Simulation summary

We ran ωB97X-D3(BJ) on gaseous Hf(OMe)4(OMe2)⁺ (doublet, rearranged, cation of: (dimethyl ether)tetramethoxohafnium) and found that its Hirshfeld charge on the Hf atom is 0.85 e and its Hirshfeld spin population on the Hf atom is 0.01.